PbF2 (Fm-3m) by HSE06's gap, shifted by Allen-Heine-Cardona theory (r²SCAN) and a learned potential's expansion (of a structure that only it relaxed) => E_g (300 K, r2SCAN phonons) 4.48 eV